Calculated properties

## a-InGaZnO₄ (low density, 5.53 g/cc), O atom (bonded to 2 Ga and 1 Zn; 2.96 Å from the defect) at interstitial H (charge -1; as a hydroxyl; nearest metals Ga at 2.4 Å, In at 2.6 Å, In at 2.8 Å, Ga at 2.8 Å and In at 2.8 Å)
HSE06 on r²SCAN geometries results
remark: such values missed their lab check; a learned potential made the glass; the structure isn't a minimum in HSE06; metals trap two of the electrons, and in HSE06 such forms are almost never as stable as charge +1; includes a lasting rearrangement of the glass
quadrupole coupling C_Q of ¹⁷O: 4.76 MHz

## amorphous InGaZnO_x (In/Ga/Zn molar ratio 1/1/4), O atom (bonded to 1 In, 1 Ga and 2 Zn; 3.66 Å from the defect) at interstitial H (charge -1; as a hydroxyl; nearest metals Zn at 2.4 Å, Zn at 2.5 Å, Ga at 2.5 Å, Ga at 2.8 Å and In at 3.2 Å)
HSE06 on r²SCAN geometries results
remark: such values missed their lab check; a learned potential made the glass; it may ionize in a larger cell; metals trap two of the electrons, and in HSE06 such forms are almost never as stable as charge +1; includes a lasting rearrangement of the glass; the sign means little, as η is near 1
quadrupole coupling C_Q of ¹⁷O: 2.69 MHz

## amorphous In-Zn oxide (In:Zn = 1:2), O atom (neighbours Zn at 1.91 Å (which has 4 O), Zn at 1.95 Å (3 O), Zn at 1.98 Å (4 O), In at 2.15 Å (6 O); 2.37 Å from the defect) at an O vacancy holding one H (charge -1; as H on metal; the missing O was bonded to 2 In and 2 Zn; nearest metals Zn at 1.9 Å, Zn at 2.0 Å, In at 2.2 Å, In at 2.4 Å and Zn at 3.3 Å)
HSE06 on r²SCAN geometries results
remark: such values missed their lab check; a learned potential made the glass; it may ionize in a larger cell; metals trap two of the electrons, and in HSE06 such forms are almost never as stable as charge +1; the sign means little, as η is near 1
quadrupole coupling C_Q of ¹⁷O: 2.55 MHz
field-gradient asymmetry η: 1

## amorphous In-Ga-O with In:Ga = 2:1, O atom (bonded to 1 In and 2 Ga at 1.84 to 2.13 Å), quenched structure 2, no defects
r²SCAN with semicore states results
remark: such values missed their lab check; a learned potential made the glass
quadrupole coupling C_Q of ¹⁷O: 5.48 MHz

## amorphous In-Ga-Zn oxide (In:Ga:Zn = 4:1:1), O atom (bonded to 4 In; 3.47 Å from the defect) at interstitial H (charge +1; as a hydroxyl; nearest metals In at 2.4 Å, In at 2.8 Å, In at 2.8 Å, In at 2.9 Å and Ga at 3.0 Å)
HSE06 on r²SCAN geometries results
remark: such values missed their lab check; a learned potential made the glass
quadrupole coupling C_Q of ¹⁷O: -2.03 MHz

## amorphous Ga-Zn-O with Ga:Zn = 1:1, O atom (of a hydroxyl; neighbours Ga at 1.86 Å (which has 4 O), Zn at 2.14 Å (5 O); H at 0.979 Å; 0.98 Å from the defect) at interstitial H (charge -1; as a hydroxyl; nearest metals Ga at 2.3 Å, Zn at 2.5 Å, Zn at 2.8 Å, Zn at 2.9 Å and Zn at 3.0 Å)
HSE06 on r²SCAN geometries results
remark: such values missed their lab check; a learned potential made the glass; metals trap two of the electrons, and in HSE06 such forms are almost never as stable as charge +1; includes a lasting rearrangement of the glass
quadrupole coupling C_Q of ¹⁷O: 6.94 MHz
field-gradient asymmetry η: 0.65

## amorphous InGaZnO_x (In/Ga/Zn molar ratio 3/1/2), O atom (bonded to 2 In, 1 Ga and 1 Zn at 1.85 to 2.27 Å), quenched structure 1, no defects
LAK on r²SCAN geometries results
remark: such values missed their lab check; a learned potential made the glass
quadrupole coupling C_Q of ¹⁷O: 2.98 MHz

## amorphous In-Zn-O with In:Zn = 1:5, O atom (neighbours Zn at 1.91 Å (which has 3 O), Zn at 2.01 Å (3 O), In at 2.18 Å (5 O), In at 2.26 Å (5 O); 2.08 Å from the defect) at an O vacancy holding one H (charge -1; as H on metal; the missing O was bonded to 1 In and 3 Zn; nearest metals Zn at 1.8 Å, Zn at 2.2 Å, In at 2.3 Å, Zn at 2.5 Å and Zn at 3.1 Å)
r2SCAN results
remark: such values missed their lab check; a learned potential made the glass; it may ionize in a larger cell; metals trap two of the electrons, and in HSE06 such forms are almost never as stable as charge +1
quadrupole coupling C_Q of ¹⁷O: 2.44 MHz
field-gradient asymmetry η: 0.31